Simulation summary

DFT-LDA run on Ti5NbNi6Ag3 [Cmmm], middle pair (remark: doubtful: it includes the strain energy of another functional's geometry) finished: interaction energy of the pair (negative for attraction) = -0.037 eV
GFN1-xTB (tight binding) run on Ga7InAsP7 [Pm, No. 6], middle pair (remark: doubtful: the cells may differ in a second way, such as a distortion that only some of them made, so their differences needn't come from the stated change) finished: interaction energy of the pair (negative for attraction) = 0.030 eV
DFT (r2SCAN) run on Mg2Zn5FeSe4Te4 [P3m1], middle pair (remark: doubtful: the cells may differ in a second way, such as a distortion that only some of them made, so their differences needn't come from the stated change) finished: interaction energy of the pair (negative for attraction) = -0.089 eV
DFT (r2SCAN) run on H4Mn2P2SO9 [P1], close pair (remark: not the ground state; doubtful: it includes the strain energy of another functional's geometry) finished: interaction energy of the pair (negative for attraction) = 0.127 eV
DFT (r2SCAN) run on V4SO7 [Cm], far pair (remark: doubtful) finished: interaction energy of the pair (negative for attraction) = -0.504 eV
DFT (r2SCAN) run on Mg7AlPt4 [Imma], far pair (remark: doubtful: the cell, or its vacuum, may be too small for this result) finished: interaction energy of the pair (negative for attraction) = 0.083 eV
hybrid DFT (HSE06) run on Ga8Al4As2BiSb9 [P3m1], middle pair (remark: doubtful: it includes the strain energy of another functional's geometry) finished: interaction energy of the pair (negative for attraction) = -0.062 eV
DFT-LDA run on Sc8S4AsSe7 [C2, No. 5], long dopant–dopant distance (remark: doubtful: it includes the strain energy of another functional's geometry) finished: interaction energy of the pair (negative for attraction) = -0.097 eV
DFT (r2SCAN) run on Na4Ca2Ge2ICl11 [P1], far pair finished: interaction energy of the pair (negative for attraction) = 0.144 eV
PET-OMat-S (machine-learned potential) run on Co6Ta3AsP5 [P31c, No. 159], long dopant–dopant distance finished: interaction energy of the pair (negative for attraction) = -0.035 eV
DFT (r2SCAN) run on Sc7Y7Te2Se12 [P1, No. 1], two dopants in close proximity (remark: doubtful: the cell, or its vacuum, may be too small for this result) finished: interaction energy of the pair (negative for attraction) = -0.039 eV
DFT (PBEsol) run on Si15Cl [R-3m, No. 166], two dopants in close proximity (remark: doubtful) finished: interaction energy of the pair (negative for attraction) = -2.131 eV
r2SCAN+rVV10 run on Mo4Cr2S4AsSe7 [Pm], close pair (remark: doubtful: the cells may differ in a second way, such as a distortion that only some of them made, so their differences needn't come from the stated change) finished: interaction energy of the pair (negative for attraction) = -0.471 eV
SevenNet-0 (machine-learned potential) run on Sn2Hg2Cu4Te7I [Cm, No. 8], long dopant–dopant distance finished: interaction energy of the pair (negative for attraction) = -0.002 eV
DFT (r2SCAN) run on Zn6Hg2Se5STe2 [P1, No. 1], long dopant–dopant distance (remark: doubtful: the reference from which the result counts may be unsound) finished: interaction energy of the pair (negative for attraction) = -0.107 eV
PET-OMat-S (machine-learned potential) run on In7Al28As12S2Sb21 [P1], close pair finished: interaction energy of the pair (negative for attraction) = 0.128 eV
r2SCAN+rVV10 run on In8P2SnAs5 [P2, No. 3], two dopants in close proximity (remark: doubtful) finished: interaction energy of the pair (negative for attraction) = -0.364 eV
MS-B86bl run on Cu4Mg2Si2S2SbTe5 [P1, No. 1], long dopant–dopant distance (remark: doubtful: it includes the strain energy of another functional's geometry) finished: interaction energy of the pair (negative for attraction) = -0.029 eV
PET-OMat-S (machine-learned potential) run on Cu2Pd4AlMg9 [P1, No. 1], two dopants in close proximity finished: interaction energy of the pair (negative for attraction) = 0.070 eV
DFT (r2SCAN) run on Ta6Y3ON11 [Cm, No. 8], middle pair (remark: doubtful: the reference from which the result counts may be unsound) finished: interaction energy of the pair (negative for attraction) = 0.022 eV
EAM (force field) run on Ag9Cu2Ti16 [C2/m, No. 12], two dopants in close proximity finished: interaction energy of the pair (negative for attraction) = 0.066 eV
DFT (PBEsol) run on CoSi31 [P1, No. 1], long dopant–dopant distance (remark: doubtful: a label or description may not fit the structure that was computed) finished: interaction energy of the pair (negative for attraction) = 0.377 eV
PET-OMAD-S (machine-learned potential) run on TiHf9N4 [P1, No. 1], long dopant–dopant distance finished: interaction energy of the pair (negative for attraction) = 0.006 eV
AM05 run on Sc6YSe7S [P1, No. 1], two dopants in close proximity (remark: doubtful: it includes the strain energy of another functional's geometry) finished: interaction energy of the pair (negative for attraction) = 0.259 eV